DFT results

| formula | symmetry | case | theory | mean atomic volume [Å³/atom] |
|---|---|---|---|---|
| ZrPd₂ | P3₁12, No. 151 | spin polarisation off | PBE | 17.3 |
| strontium disulfide (SrS₂) | I4/mcm, No. 140 | - | r2SCAN+rVV10 | 23.7 |